At the OFR2 level, rhombohedral Hf2Zr3Rh (space group R-3m) (at the lattice parameters of Hf2Ti3Rh) shows a DOS near E_F (about ±0.2 eV) of 0.934 states/eV per atom. According to DFT-r2SCAN, YNbO4 (space group C2/m) has a conduction-band effective mass of 1.25 m0.